DFT results

With DFT (r2SCAN), we obtain for Ca3Au8Sb (space group R3m) a Re ε$_{r}$ at 633 nm wavelength of -7.6 and an imaginary part of the relative permittivity at 633 nm of 17.

Calculations on Sc3 Y1 (space group Imm2) with DFT (r2SCAN) yield a Re ε$_{r}$ at 633 nm wavelength of 0.00 and an imaginary part of the relative permittivity at 633 nm of 20.

Calculations on Mn2 Nb1 Ti6 (space group C2/m) with DFT (r2SCAN) yield a Re ε$_{r}$ at 633 nm wavelength of 3.4 and an imaginary part of the relative permittivity at 633 nm of 30.

With DFT (r2SCAN), we obtain for S8 Y7 (space group Fm$\bar{3}$m) a Re ε$_{r}$ at 633 nm wavelength of -2.8 and an imaginary part of the relative permittivity at 633 nm of 1.3.

With DFT (r2SCAN), we obtain for SrPd4Al6 (space group P-6m2) a Re ε$_{r}$ at 633 nm wavelength of -12 and an imaginary part of the relative permittivity at 633 nm of 13.

With DFT (r2SCAN), we obtain for Ge1 Ir2 Mg2 (space group P4/mbm) a Re ε$_{r}$ at 633 nm wavelength of 13 and an imaginary part of the relative permittivity at 633 nm of 13.

Calculations on Ag1 C1 Rh1 Sr2 (space group P4/mmm) with DFT (r2SCAN) yield a Re ε$_{r}$ at 633 nm wavelength of -1.9 and an imaginary part of the relative permittivity at 633 nm of 15.

Calculations on In1 Ti2 Zn2 (space group Cmmm) with DFT (r2SCAN) yield a Re ε$_{r}$ at 633 nm wavelength of -1.2 and an imaginary part of the relative permittivity at 633 nm of 19.